Calculated properties

trigonal InBPSb (#156) by PBE0-1/3 -> theoretical smallest direct gap 2.461 eV
BaSrTl2I6 (R3), +1.5% uniaxial strain along [0001] by PBEsol -> theoretical smallest direct gap 3.317 eV
beta-MoSi2, uniaxial strain ε = -1.5% along [11-20] by AM05 (remark: doubtful: the gap is so narrow that the bands may be crossed or inverted) -> theoretical smallest direct gap 0.564 eV
triclinic Sb4Ta2O11 (#2), +3% equibiaxial strain in (001), other strain components zero by HSE06 -> theoretical smallest direct gap 3.870 eV
trigonal Sr3PbSn2O9 (#164) by HSEsol -> theoretical smallest direct gap 2.024 eV
rhombohedral LaAsO3 (#160), in the unit cell of LuAsO3 by HSE06 -> theoretical smallest direct gap 5.043 eV, elastic constant C11 161.4 GPa, elastic constant C12 247.4 GPa, elastic constant C13 117.9 GPa, elastic constant C33 26.70 GPa, elastic constant C44 -7.76 GPa
Zn8SeTe7 (Pmm2) by r2SCAN+D4+SOC -> theoretical smallest direct gap 1.315 eV
trigonal W2CrSe4Te2 (#156), under biaxial strain of +1.5% in the (0001) plane by evGW@r2SCAN -> theoretical smallest direct gap 0.538 eV